tetragonal Ga$_{2}$IrRuY (I$\bar{4}$m2) / PET-OMat-S (machine-learned potential) / shear modulus (VRH average) 39.02 GPa / VRH-averaged elastic modulus E 106.2 GPa / stiffness matrix element C11 192.6 GPa / stiffness matrix element C12 84.51 GPa / stiffness matrix element C13 102.2 GPa / stiffness matrix element C33 180.9 GPa
Ca2SnGeS4 (P2/m) / SevenNet-l3i5 (machine-learned potential) / shear modulus (VRH average) 29.78 GPa / VRH-averaged elastic modulus E 75.05 GPa / Poisson's ratio (Voigt–Reuss–Hill average) 0.260 / polycrystalline longitudinal sound velocity 5.112 km/s / polycrystalline shear wave velocity 2.911 km/s / Debye temperature from elastic constants 335.8 K
monoclinic AuAgNi$_{8}$ (P2/m) / EAM (force field) / shear modulus (VRH average) 47.00 GPa / VRH-averaged elastic modulus E 125.7 GPa / maximum zone-centre vibrational frequency of the computational cell 289.1 cm-1 / excess enthalpy over a mechanical mixture of R$\bar{3}$m Ni$_{4}$Ag and R$\bar{3}$m Ni$_{4}$Au 1.332 meV/atom / Poisson's ratio (Voigt–Reuss–Hill average) 0.337 / polycrystalline longitudinal sound velocity 4.293 km/s
rhombohedral NbBiSn$_{2}$O$_{6}$ (R3) / rVV10 / shear modulus (VRH average) 20.48 GPa / VRH-averaged elastic modulus E 52.65 GPa / stiffness matrix element C11 135.1 GPa / stiffness matrix element C12 61.14 GPa / stiffness matrix element C13 23.88 GPa
tetragonal CuNa$_{2}$CsO$_{2}$ (I4/mmm) / GAM / shear modulus (VRH average) 9.65 GPa / VRH-averaged elastic modulus E 26.47 GPa / stiffness matrix element C11 50.60 GPa / stiffness matrix element C12 24.75 GPa / stiffness matrix element C13 26.45 GPa
RbK2H2F (I4/mmm) / PET-MAD-S 1.6 (machine-learned potential) / shear modulus (VRH average) 13.11 GPa / VRH-averaged elastic modulus E 32.06 GPa / stiffness matrix element C11 36.32 GPa / stiffness matrix element C12 16.80 GPa / stiffness matrix element C13 5.67 GPa / stiffness matrix element C33 44.48 GPa
trigonal InB$_{2}$N$_{3}$ (P3m1) / SevenNet-l3i5 (machine-learned potential) / shear modulus (VRH average) 70.87 GPa / VRH-averaged elastic modulus E 189.6 GPa / stiffness matrix element C11 234.5 GPa / stiffness matrix element C12 122.0 GPa / stiffness matrix element C13 143.9 GPa / stiffness matrix element C33 639.1 GPa
orthorhombic CuLi$_{4}$NBr$_{2}$ (Immm) / DFT-PBEsol / shear modulus (VRH average) 20.11 GPa / VRH-averaged elastic modulus E 51.07 GPa / Poisson's ratio (Voigt–Reuss–Hill average) 0.270 / polycrystalline longitudinal sound velocity 4.422 km/s / polycrystalline shear wave velocity 2.482 km/s / Debye temperature from elastic constants 320.7 K
rhombohedral NaGeP (R3m) / SevenNet-l3i5+D3(BJ) (machine-learned potential) / shear modulus (VRH average) 24.36 GPa / VRH-averaged elastic modulus E 62.39 GPa / stiffness matrix element C11 100.9 GPa / stiffness matrix element C12 39.87 GPa / stiffness matrix element C13 24.32 GPa / stiffness matrix element C33 63.74 GPa
LaAgGa2 (R-3m) / PET-OMAD-S (machine-learned potential) / shear modulus (VRH average) 27.10 GPa / VRH-averaged elastic modulus E 71.55 GPa / stiffness matrix element C11 127.1 GPa / stiffness matrix element C12 51.84 GPa / stiffness matrix element C13 48.61 GPa / stiffness matrix element C33 71.62 GPa
cubic ZnCu$_{4}$Hf (F$\bar{4}$3m) / MACE-MPA-0 (machine-learned potential) / shear modulus (VRH average) 55.88 GPa / VRH-averaged elastic modulus E 147.2 GPa / stiffness matrix element C11 186.5 GPa / stiffness matrix element C12 107.8 GPa / stiffness matrix element C44 70.65 GPa / Poisson's ratio (Voigt–Reuss–Hill average) 0.317
orthorhombic Ga$_{3}$AlCo$_{4}$Y$_{2}$ (Amm2) / MACE-MPA-0 (machine-learned potential) / shear modulus (VRH average) 37.38 GPa / VRH-averaged elastic modulus E 99.62 GPa / Poisson's ratio (Voigt–Reuss–Hill average) 0.332 / polycrystalline longitudinal sound velocity 4.754 km/s / polycrystalline shear wave velocity 2.382 km/s / Debye temperature from elastic constants 313.2 K
orthorhombic Hg$_{2}$Mn$_{2}$MgTe$_{5}$ (Imm2) / DFT-PBEsol (remark: not the ground state) / shear modulus (VRH average) 11.70 GPa / VRH-averaged elastic modulus E 32.07 GPa / maximum spin magnetic moment on a single atom 4.350 Bohr magnetons / Poisson's ratio (Voigt–Reuss–Hill average) 0.371 / polycrystalline longitudinal sound velocity 3.081 km/s / polycrystalline shear wave velocity 1.395 km/s
Ga3AlP2As2 (Cmm2) / PET-OMAD-S (machine-learned potential) / shear modulus (VRH average) 39.99 GPa / VRH-averaged elastic modulus E 101.3 GPa / Poisson's ratio (Voigt–Reuss–Hill average) 0.267 / H$_{V}$ (empirical estimate) 6.038 GPa / polycrystalline longitudinal sound velocity 5.389 km/s / polycrystalline shear wave velocity 3.037 km/s
Au3Ag2 (C2/m) / SevenNet-l3i5 (machine-learned potential) / shear modulus (VRH average) 17.63 GPa / VRH-averaged elastic modulus E 50.36 GPa / Poisson's ratio (Voigt–Reuss–Hill average) 0.428 / polycrystalline longitudinal sound velocity 3.080 km/s / polycrystalline shear wave velocity 1.091 km/s / Debye temperature from elastic constants 140.6 K
orthorhombic NiCo$_{2}$Zr$_{2}$ (Immm) / EAM (force field) / shear modulus (VRH average) 39.26 GPa / VRH-averaged elastic modulus E 108.0 GPa / Poisson's ratio (Voigt–Reuss–Hill average) 0.376 / polycrystalline longitudinal sound velocity 4.998 km/s / polycrystalline shear wave velocity 2.228 km/s / Debye temperature from elastic constants 303.0 K
tetragonal Zr$_{4}$Si$_{4}$Se$_{3}$S (I4mm) / PET-OMAD-S (machine-learned potential) / shear modulus (VRH average) 73.82 GPa / VRH-averaged elastic modulus E 181.8 GPa / maximum zone-centre vibrational frequency of the computational cell 361.2 cm-1 / excess enthalpy over a mechanical mixture of P4/nmm ZrSiS and P4/nmm ZrSiSe 8.361 meV/atom / Poisson's ratio (Voigt–Reuss–Hill average) 0.232 / polycrystalline longitudinal sound velocity 6.005 km/s
tetragonal Sn$_{2}$MgBeAs$_{4}$ (I$\bar{4}$2m) / rVV10 / shear modulus (VRH average) 28.11 GPa / VRH-averaged elastic modulus E 71.61 GPa / stiffness matrix element C11 82.69 GPa / stiffness matrix element C12 39.22 GPa / stiffness matrix element C13 40.74 GPa / stiffness matrix element C33 69.84 GPa
SrGaAs (P3m1) / DFT-PBEsol / shear modulus (VRH average) 23.96 GPa / VRH-averaged elastic modulus E 61.12 GPa / stiffness matrix element C11 84.49 GPa / stiffness matrix element C12 28.65 GPa / stiffness matrix element C13 34.06 GPa
tetragonal Be$_{2}$CdS$_{3}$ (I$\bar{4}$m2) / DFT (LDA) / shear modulus (VRH average) 41.78 GPa / VRH-averaged elastic modulus E 108.3 GPa / stiffness matrix element C11 149.6 GPa / stiffness matrix element C12 37.78 GPa / stiffness matrix element C13 70.66 GPa
tetragonal Ga$_{4}$NAs$_{2}$Sb (I$\bar{4}$) / DFT-PBEsol / shear modulus (VRH average) 42.77 GPa / VRH-averaged elastic modulus E 108.7 GPa / stiffness matrix element C11 120.4 GPa / stiffness matrix element C12 57.92 GPa / stiffness matrix element C13 59.61 GPa / stiffness matrix element C33 115.5 GPa
orthorhombic Hg$_{4}$CdTe$_{5}$ (Imm2) / DFT-PBEsol / shear modulus (VRH average) 14.09 GPa / VRH-averaged elastic modulus E 37.99 GPa / Poisson's ratio (Voigt–Reuss–Hill average) 0.349 / polycrystalline longitudinal sound velocity 2.845 km/s / polycrystalline shear wave velocity 1.372 km/s / Debye temperature from elastic constants 141.1 K [expt.: Hg0.8Cd0.2Te (alloy, F-43m): Young's modulus 48.1 GPa (single crystal, (111) face, Bridgman-grown)]
cubic Rh$_{2}$MgSi (Fm$\bar{3}$m) / PET-OMAD-S (machine-learned potential) / shear modulus (VRH average) 81.44 GPa / VRH-averaged elastic modulus E 213.9 GPa / stiffness matrix element C11 294.5 GPa / stiffness matrix element C12 138.9 GPa / stiffness matrix element C44 83.98 GPa / Poisson's ratio (Voigt–Reuss–Hill average) 0.313
PtCo2Si2 (P4/mbm) / MACE-MPA-0 (machine-learned potential) / shear modulus (VRH average) 67.92 GPa / VRH-averaged elastic modulus E 185.7 GPa / stiffness matrix element C11 326.1 GPa / stiffness matrix element C12 216.0 GPa / stiffness matrix element C13 167.3 GPa / stiffness matrix element C33 349.8 GPa